Calculated properties

| crystal | space group | method | refractive index | birefringence Δn |
|---|---|---|---|---|
| CaAlSiH | P3m1 | r²SCAN, of the electrons alone, at long wavelengths | 3.478 | 0.284 |